DFT results

compound & system & method & remark & result \\
\hline
the reaction MoO2F* → MoO2* + F* on Mo(110) precovered with 7.1 C per nm² & 1.12 nm² cell & harmonic transition-state theory on optB88-vdW//rev-vdW-DF2 & the same calculation in rev-vdW-DF2 missed its lab check on clean surfaces' barriers; the surface itself rearranges; the layer rearranges into a higher form than its reference, and a lower one may exist; the layer has a lower arrangement that the search missed; the barrier may be too high, as the path starts above the reactants' lowest state; the search may have missed a lower arrangement of the layer; may include a further rebuilding of the surface; DFT didn't follow the whole path & log10 of the backward rate constant in s⁻¹ (300 °C, per site at unit coverages) -1.9 \\
Zn(C₂H₅)Cl* → Zn(C₂H₅)* + Cl* on Ru(0001) & - & harmonic transition-state theory on rev-vdW-DF2 & this method missed its lab check on barriers; no saddle, as the path falls straight to the products; a reactant or product has no intact minimum & log10 of the backward rate constant in s⁻¹ (300 °C, per site at unit coverages) 3.6 \\
SiH₃N(CH₃)₂* → N(CH₃)₂* + SiH₃* on hex. MoSi₂(101̄1) (Si-term.) & - & harmonic transition-state theory on RPBE//rev-vdW-DF2 & - & log10 of the backward rate constant in s⁻¹ (300 °C, per site at unit coverages) 1.2; log10 of the reaction probability per collision from the gas (300 °C) -13.1 \\
elementary step Mo(NH)F₅* → Mo(NH)F₄* + F* on β-Mo₂N(001) (Mo/N termination) & - & harmonic transition-state theory on r2SCAN+rVV10//rev-vdW-DF2 & the same calculation in rev-vdW-DF2 missed its lab check on barriers & log10 of the backward rate constant in s⁻¹ (300 °C, per site at unit coverages) -9.7 \\
the reaction OSiO* → SiO* + O* on Ru/Si-terminated CsCl-type RuSi(110) & - & harmonic transition-state theory on r2SCAN+rVV10//rev-vdW-DF2 & the same calculation in rev-vdW-DF2 missed its lab check on barriers; a pose that displaces a surface atom is lower & log10 of the backward rate constant in s⁻¹ (300 °C, per site at unit coverages) 8.4 \\
SiBr₂I₂* → SiBrI₂* + Br* on the Si-terminated NbSi₂(101̄2) surface & - & harmonic transition-state theory on RPBE//rev-vdW-DF2 & further bonds break past the saddle & log10 of the backward rate constant in s⁻¹ (300 °C, per site at unit coverages) 0.8; log10 of the reaction probability per collision from the gas (300 °C) -9.2 \\
the reaction BC* → B* + C* on Si-terminated TaSi2(10-12) & - & harmonic transition-state theory on optB88-vdW//rev-vdW-DF2 & the same calculation in rev-vdW-DF2 missed its lab check on barriers; the surface itself rearranges & log10 of the backward rate constant in s⁻¹ (300 °C, per site at unit coverages) 3.7 \\
the reaction CN* → C* + N* on Si-terminated CoSi2(111) & - & harmonic transition-state theory on optB88-vdW//rev-vdW-DF2 & the same calculation in rev-vdW-DF2 missed its lab check on barriers; the surface itself rearranges; a much lower path may exist & log10 of the backward rate constant in s⁻¹ (300 °C, per site at unit coverages) 6.3 \\
surface reaction Ir(C₂H₄)(CO)₃_ads → Ir(CO)₃_ads + C₂H₄_ads over Ir(111) & - & harmonic transition-state theory on rev-vdW-DF2 & this method missed its lab check on barriers; an earlier saddle may be higher & log10 of the backward rate constant in s⁻¹ (300 °C, per site at unit coverages) 4.0 \\
the reaction AlClI* → AlI* + Cl* on Al/Co-terminated CoAl(110) & - & harmonic transition-state theory on r2SCAN+rVV10//rev-vdW-DF2 & the same calculation in rev-vdW-DF2 missed its lab check on barriers; the barrier may be far too high, as the path may not begin at the reactant's lowest pose; the slab's lower magnetic state isn't used & log10 of the backward rate constant in s⁻¹ (300 °C, per site at unit coverages) 7.9 \\
reaction Rh(C2H4)2(acac)* + H* → Rh(C2H4)2* + Hacac* on Rh(211) & Hacac: acetylacetone (enol), acac: acetylacetonate & harmonic transition-state theory on rev-vdW-DF2 & this method missed its lab check on barriers; a pose with a barely broken bond is lower; only an estimate, as no saddle converged & log10 of the backward rate constant in s⁻¹ (300 °C, per site at unit coverages) -7.3 \\
reaction Al(CH3)3* → Al(CH3)2* + CH3* on Al-terminated θ-CuAl2(001) precovered with 15.7 Al per nm² & 1.46 nm² cell & harmonic transition-state theory on rev-vdW-DF2 & this method missed its lab check on clean surfaces' barriers; the surface itself rearranges & log10 of the backward rate constant in s⁻¹ (300 °C, per site at unit coverages) 8.4; log10 of the reaction probability per collision from the gas (300 °C) 0.0 \\
H atom transfer from adsorbed W(OH)F₄ to the Si-terminated (112) surface of tetragonal WSi₂, leaving WOF₄* & - & harmonic transition-state theory on rev-vdW-DF2 & this method missed its lab check on barriers; a lower minimum than the products' lies just after the saddle & log10 of the backward rate constant in s⁻¹ (300 °C, per site at unit coverages) 2.1 \\
reaction Rh(C2H4)2(Cp)* → Rh(cyclo[CCHCHCHCH])(C2H4)2* + H* on Si-terminated MnP-type RhSi(011) (axes b < a < c) & - & harmonic transition-state theory on RPBE//rev-vdW-DF2 & - & log10 of the backward rate constant in s⁻¹ (300 °C, per site at unit coverages) 5.5; log10 of the reaction probability per collision from the gas (300 °C) -13.5 \\
Al(CH₃)₂* + TaBr₅* → Al(CH₃)₂Br* + TaBr₄* on Al₃Ta(110) (Al termination) & - & harmonic transition-state theory on r2SCAN+rVV10//rev-vdW-DF2 & the same calculation in rev-vdW-DF2 missed its lab check on barriers & log10 of the backward rate constant in s⁻¹ (300 °C, per site at unit coverages) -0.6 \\
surface reaction Al(CH₃)₂I_ads → Al(CH₃)I_ads + CH₃_ads over Cu(111) & - & harmonic transition-state theory on optB88-vdW//rev-vdW-DF2 & the same calculation in rev-vdW-DF2 missed its lab check on barriers; a bond is so stretched that an adsorbate may be little more than its pieces & log10 of the backward rate constant in s⁻¹ (300 °C, per site at unit coverages) 10.5 \\
*SiCl₃N(C(CH₃)(NCH₃))(CH₃) → *Me-amd + *SiCl₃ on CoSi(100) (Co/Si-term.) & Me-amd: N,N'-dimethylacetamidinate & harmonic transition-state theory on r2SCAN+rVV10//rev-vdW-DF2 & the same calculation in rev-vdW-DF2 missed its lab check on barriers; DFT didn't follow the whole path; the slab's lower magnetic state isn't used & log10 of the backward rate constant in s⁻¹ (300 °C, per site at unit coverages) -4.8; log10 of the reaction probability per collision from the gas (300 °C) 0.0 \\
Al(CH₃)₂Cl* + TiCl₄* → Al(CH₃)₂Cl₂* + TiCl₃* on Al₃Ti(110) (Al termination) & - & harmonic transition-state theory on optB88-vdW//rev-vdW-DF2 & the same calculation in rev-vdW-DF2 missed its lab check on barriers; close to its periodic image, so may depend on the cell's size & log10 of the backward rate constant in s⁻¹ (300 °C, per site at unit coverages) 3.8 \\
the reaction CH3C(O)CHCCH2* → CH3CCHCCH2* + O* on Si-terminated PtSi(011) (axes b < a < c) & - & harmonic transition-state theory on rev-vdW-DF2 & this method missed its lab check on barriers; the surface itself rearranges & log10 of the backward rate constant in s⁻¹ (300 °C, per site at unit coverages) -0.1 \\
the reaction Si3H8* → SiH3SiH2SiH2* + H* on Sc/Si-terminated ScSi(010) (axes c < a < b) & - & harmonic transition-state theory on rev-vdW-DF2 & this method missed its lab check on barriers; the program warned about an electronic state; it probably has a faster way to split & log10 of the backward rate constant in s⁻¹ (300 °C, per site at unit coverages) 9.7 \\
Al(CH₂CHCH₂)(C₂H₅)₂* fragmentation step giving Al(CH₂CHCH₂)(C₂H₅)* + C₂H₅* on a NiAl(110) slab with an Al/Ni mixed termination & - & harmonic transition-state theory on RPBE//rev-vdW-DF2 & - & log10 of the backward rate constant in s⁻¹ (300 °C, per site at unit coverages) 5.6; log10 of the reaction probability per collision from the gas (300 °C) -11.5 \\
surface reaction SiH_ad → H_ad + Si_ad on the Ni termination of δ-Ni₂Si(100) (unit cell with b < a < c) & - & harmonic transition-state theory on RPBE//rev-vdW-DF2 & the surface itself rearranges & log10 of the backward rate constant in s⁻¹ (300 °C, per site at unit coverages) 9.6 \\
surface reaction TiCl₄(ads) + H(ads) → TiCl₃(ads) + HCl(ads) on Si-terminated C49 TiSi₂(021) (a < c < b setting) & - & harmonic transition-state theory on optB88-vdW//rev-vdW-DF2 & the same calculation in rev-vdW-DF2 missed its lab check on barriers; the surface itself rearranges; the path may rise further; only an estimate, as no saddle converged & log10 of the backward rate constant in s⁻¹ (300 °C, per site at unit coverages) 10.8 \\
the reaction C6H6* → CHCHCHCHCHCH* on Al-terminated γ-TiAl(110) & - & harmonic transition-state theory on RPBE//rev-vdW-DF2 & - & log10 of the backward rate constant in s⁻¹ (300 °C) 4.5; log10 of the reaction probability per collision from the gas (300 °C) -24.2 \\